Q: What does r2SCAN give for P substituting for Si (site 1 of 3) in Ge5Si3 [Cm] (16.7% P)?
A: The length of lattice vector a is 14.59 Å, the b lattice parameter is 3.929 Å, the c-axis length is 6.846 Å, the mean dopant–neighbour distance over the 4 closest atoms is 2.420 Å and the lattice volume change on a per-atom basis is -0.042 %.

Task: estimate the PBE result for a (11-20)-cut slab of CuTi (thickness ≈ 8 Å, Nb substituted for the outermost Ti) (remark: doubtful).
Answer: dNN between a substituted site and the rest of the film 2.522 Å

Task: estimate the PBEsol result for a (1 1 1)-oriented surface of ordered Mg0.75Cd0.25 [Pm-3m] (10.2 Å slab).
Answer: surface formation energy 0.6 J m⁻²

Task: estimate the PBEsol result for LuSi2NbO8 [I-4m2] (remark: doubtful: it includes the strain energy of another functional's geometry).
Answer: formation energy from the elements -2.9 eV per atom

Task: estimate the LDA result for a (1 1 0)-oriented surface of half-Heusler BiPtLu [F-43m] (6.9 Å slab).
Answer: E_vac − EF 4.1 eV

Q: What does LAK give for a (11-20)-oriented surface of SnGe2SeTe2 [P3m1] (8.4 Å slab)?
A: The calculated smallest valence-to-conduction band gap at the same k-point is 1.087 eV.

Q: What does MACE-MPA-0+D3(BJ) (machine-learned potential) give for MnPbCl2I2 [P2/m]?
A: The arithmetic mean of the Voigt and Reuss shear moduli is 9.90 GPa, the Young's modulus (Voigt–Reuss–Hill average) is 25.05 GPa and the Poisson's ratio (Hill) is 0.265.

Q: What does PBEsol give for In substituting for Zr (site 1 of 2) in CeZr3O8 [Amm2] (1 in 6)?
A: The total magnetization of the cell is 1 μB and the highest spin moment of any atom is 0.174 μB.

Task: estimate the LDA result for zinc-blende Si0.5Ge0.5 [F-43m].
Answer: polycrystalline longitudinal sound velocity 6.449 km s⁻¹, transverse sound velocity vt of the polycrystalline aggregate 3.918 km s⁻¹ and θD from the mean sound velocity 470.2 K

Task: estimate the PBE result for a (11-20)-oriented surface of Cu5Ni2 [R-3m] (3.8 Å slab).
Answer: mean NN distance 2.428 Å, extent of the slab's atomic coordinates along the surface normal 2.454 Å and min. internuclear distance 2.266 Å

Task: estimate the LDA result for ZnMg3Ge2Si2N8 [P1].
Answer: directionally averaged hole effective mass (harmonic mean) 1.407 mₑ and ΔH_mix relative to Zn2GeSiN4 (P21) and Mg2GeSiN4 (P21) -2.561 meV per atom

Task: estimate the PBEsol result for a (1 1 1)-oriented surface of L12 Sn3La (10.9 Å slab).
Answer: mean NN distance 3.206 Å, extent of the slab's atomic coordinates along the surface normal 8.191 Å and min. internuclear distance 3.163 Å

Q: What does r2SCAN give for S replacing C (site 1 of 3) in Ta5ZrC6 [P-3m1] (1-in-24 replacement)?
A: The substitution energy is 1.3 eV.

Q: What does PET-OMat-S (machine-learned potential) give for ScYN2 [P4/mmm]?
A: The formation energy from the elements is -1.8 eV per atom.

Task: estimate the PET-OMat-S (machine-learned potential) result for In replacing Sn in SnCu2Ag [Pmn2_1] (1-in-8 replacement).
Answer: substitution energy 0.0 eV

Task: estimate the PBEsol result for Pu2C3-type La2C3.
Answer: density of states within about 0.4 eV of the Fermi energy 0.641 states/eV per atom